Computed values

Calculations on CsCl-type CrFe with PBEsol (remark: doubtful: it includes the strain energy of another functional's geometry) yield a mixing energy relative to Cr and Fe in the Im-3m structure of 172.8 meV atom⁻¹.